We ran r2SCAN+rVV10 on tetragonal In8As7NS32(210) [P-4] and found that its surface formation energy is 0.37 J/m^2.

When tetragonal Ti3Te2(001) [I4/mmm] is calculated with r2SCAN+rVV10, the surface formation energy is 0.22 J/m^2.

We ran r²SCAN on the (331) surface of Nd2Zr2O7 [Fd-3m] and found that its surface formation energy is 1.29 J/m^2.

We ran r²SCAN on monoclinic Ta17C9N10(20-5) [C2/m] and found that its surface formation energy is 1.57 J/m^2.

We ran r2SCAN+D4 on monoclinic NbTe2Br2(001) [C2/m] and found that its surface formation energy is 0.09 J/m^2.

We ran r²SCAN on monoclinic TaTiRhMg2O8(100) [C2] and found that its surface formation energy is 0.92 J/m^2.

When the (310) surface of Ni5ZnIn2N2 [I4/mmm] (no spin) is calculated with r²SCAN (remark: perhaps lowered by a distortion), the surface formation energy is 0.64 J/m^2.

When orthorhombic LaSrSiO3N(010) [Pnma] is calculated with r²SCAN, the surface formation energy is 0.99 J/m^2.

We ran r2SCAN+rVV10 on orthorhombic antiperovskite Sr3SiO(100) and found that its surface formation energy is 0.76 J/m^2.

When the (112) surface of Cu3PTe4 [I-42m] is calculated with r2SCAN+rVV10, the surface formation energy is 0.47 J/m^2.

We ran r²SCAN on the (101) surface of ScAg3Hg2 [P4/mmm] and found that its surface formation energy is 1.00 J/m^2.

When tetragonal PbTa2(001) [P4/nmm] is calculated with r²SCAN, the surface formation energy is 0.17 J/m^2.

We ran r²SCAN on rhombohedral TiAlBiPbO6(11-20) [R3m] and found that its surface formation energy is 0.83 J/m^2.

We ran r2SCAN+rVV10 on hexagonal Mg2Y2Si2Te(0001) [P6_3/mmc] and found that its surface formation energy is 0.87 J/m^2.

When Pt2Eu2O7 pyrochlore(110) is calculated with r²SCAN, the surface formation energy is 1.61 J/m^2.

When cubic potassium tantalum oxide(210) is calculated with r²SCAN, the surface formation energy is 1.19 J/m^2.

When the (112) surface of BaCeO3 [Pnma] is calculated with r²SCAN, the surface formation energy is 0.89 J/m^2.

We ran r²SCAN on cubic Ti2ThRbO6(210) [Pm-3m] (remark: perhaps lowered by a distortion) and found that its surface formation energy is 1.00 J/m^2.

We ran r²SCAN on orthorhombic Cu4Ac3Ge4(114) [Immm] and found that its surface formation energy is 1.03 J/m^2.

We ran r²SCAN on orthorhombic Pt3Ta(001) [Pmmn] and found that its surface formation energy is 2.11 J/m^2.

When tetragonal SnLa2Sb2Te3(001) [P4/nmm] is calculated with r2SCAN+rVV10, the surface formation energy is 0.35 J/m^2.

We ran r²SCAN on the (001) surface of AgSc31Se32S16 [C2/m] and found that its surface formation energy is 0.64 J/m^2.

We ran r²SCAN on hexagonal Ru3Ni2La(21-31) [P6/mmm] and found that its surface formation energy is 2.00 J/m^2.

We ran r²SCAN on orthorhombic Ca4Ga6O14(101) [Fmm2] and found that its surface formation energy is 1.11 J/m^2.

We ran r²SCAN on the (100) surface of Ti3BO [Pnma] and found that its surface formation energy is 2.51 J/m^2.

We ran r²SCAN on the (100) surface of L10 FeNi [P4/mmm] and found that its surface formation energy is 2.57 J/m^2.

When tetragonal Ru4WSc2Lu(310) [P4/mmm] is calculated with r²SCAN, the surface formation energy is 2.46 J/m^2.

We ran r²SCAN on the (10-2) surface plane of monoclinic dirhenium heptoxide (Re2O7) [P2_1/m] and found that its surface formation energy is 0.10 J/m^2.

When orthorhombic ReScN3(023) [Cmcm] is calculated with r²SCAN, the surface formation energy is 1.14 J/m^2.

When orthorhombic Cu2ZrY(001) [Amm2] is calculated with GGA-PBEsol, the surface formation energy is 1.30 J/m^2.

We ran r²SCAN on orthorhombic CoSc3Sb2(101) [Pnma] and found that its surface formation energy is 0.99 J/m^2.

We ran r²SCAN on tetragonal BeAgLiSiS4(211) [I-4] and found that its surface formation energy is 0.57 J/m^2.